First-principles data

Within r²SCAN+rVV10, the initially bare rutile TiO2(110) surface at HBr coverage of 5.2 nm⁻² (1.15 nm² surface cell) (remark: a rebuilt layer, which a real surface needn't reach; sensitive to the slab's thickness) is found to have a number of back bonds broken in the simulation cell of 4. The reaction Al-O + H2S → Al-SH + H-O of one molecule with one Al-O bond in amorphous LaAlO3 (at one 1.76 Å bond picked as typical, with the attacked Al bonded to 4 O, and the leaving O to 2 Al and 1 La at angles of 120° and 134° to the bond, in the product) was studied in r²SCAN+rVV10 (remark: a learned potential made the glass; other bonds change too; the molecule falls apart with no barrier; the attacked bond doesn't fully break), where its Al(attacked)–O(leaving) distance equals 1.87 angstrom, its Al–S distance (attacked atom to the molecule's S) equals 2.71 angstrom, its separation of the migrating hydrogen from the molecule-derived sulfur equals 3.11 angstrom and its O(leaving)–H(transferred) distance equals 0.99 angstrom. Within r²SCAN on HSE06 geometries, Hf-site Zr adjacent to an O-site vacancy in baddeleyite-type hafnium oxide (charge -1, spin 1/2, on the O site with 4 Hf at a mean 2.20 Å, about C1 symmetry, nucleus: Zr with 6 O at 2.12 to 2.28 Å, part of the defect and with the most spin) (remark: hardly checked against measurements for such a metal; much of the isotropic part may be the PAW potential's error; the isotropic part is numerically unsure by about 3 MHz; the orbital term is left out, and may be large; the isotropic part lacks core polarization; in a test radical the isotropic part was over 25% off the all-electron value) is found to have an isotropic component of the ⁹¹Zr hyperfine tensor of 30.8 MHz. Within PBEsol, the band of the Si-H stretch of SiH bonded to Ge and two Si (one mode per cell) at the reacting site before the step Br* + H* → HBr(g) (at two bonded surface atoms (Ge-Br and Ge-H)) on otherwise H-covered Si(110) (1.3 nm² cell) is found to have a ν̃_harm of 2097 cm^-1. Within r²SCAN on r²SCAN+rVV10 geometries, an O atom (bonded to C, and to Ti of the surface) of intact adsorbed Mo(CO)6 on clean C54-TiSi2(001) (at a coverage of 0.64/nm²) (remark: the thin slab distorts; the surface is metastable, as it has a lower form; at best metastable, as a reacted form is lower) is found to have a Q_Bader of O (ground state) of -1.24 e, a q_Bader(O) with the core hole (hole charge included) of -0.79 e and a number of electrons gained by the adsorbate on core-hole formation from Bader analysis, which overestimates the charge transfer of 0.76. Within detailed balance with unit sticking on r²SCAN+rVV10//rev-vdW-DF2, Al(N(CH3)2)2I adsorbed on Al/Cu-terminated θ-CuAl2(101) (remark: the same calculation in rev-vdW-DF2 missed its lab check on binding energies) is found to have a log10 of the rate constant for desorption in s⁻¹ at 200 °C of -9.2, a log10 of the rate constant for desorption in s⁻¹ at 300 °C of -4.1 and a log10 of the rate constant for desorption in s⁻¹ at 400 °C of -0.6. Within DD-PBE0 on HSE06 geometries, Mg-site Hg in B1 magnesium oxide (charge -1, spin 1/2, about Oh symmetry, nucleus: O with 6 Mg at 2.10 to 2.11 Å, 3.64 Å from the atom with the most spin, mean of 8 alike) is found to have a ¹⁷O hyperfine coupling (Axx + Ayy + Azz)/3 of -5.78 MHz, an A_dip(¹⁷O) (A∥ = A_iso + 2A_dip) of -0.31 MHz, an oxygen-17 quadrupole coupling constant (QCC) of -0.02 MHz and a ∫(ρ↑ − ρ↓) dV over the atom's Voronoi cell of 0.002 electrons. a near-interface N dangling-bond defect (N bonded to two Si) with additional F in Si2N2O/Si(001) (4.6 Å deep in a-Si2N2O, measured from interface 1) was studied in HSE06 (remark: one site in one model; the site was built around H, so may be tight; a lower structure may be missing; not checked against measurements), where its fluorine binding energy relative to the interstitial 3.3 Å inside amorphous Si2N2O, with the Fermi level at the silicon valence band maximum (positive if bound) equals 0.06 eV, its binding energy of F referenced to interstitial F (3.3 Å into the amorphous Si2N2O), Fermi energy at mid-gap of Si, positive = bound equals -1.06 eV and its fluorine binding energy relative to the interstitial 3.3 Å inside amorphous Si2N2O, with the Fermi level at the silicon conduction band minimum (positive if bound) equals -2.19 eV.